Computed values

Within r2SCAN molecular dynamics, the Se PKA in tungsten(IV) selenide (WSe2) (2H polytype, 3 W bonds, 150-atom cell, 0 K, lattice relaxed with r2SCAN+rVV10, recoil direction [-0.11 -0.89 1 -0.55], 104° from a bond, straight path passing 1.2 Å from the Se atom 4.9 Å ahead, single trajectory, initial kinetic energy 11.9 eV) is found to have a residual Se vacancy count of 1, a residual W vacancy count of 0.00, a number of surviving interstitials, off-site atoms and antisites of 1, a number of same-species replacements of 0.00 and a final displacement of the primary knock-on atom of 5.9 Å.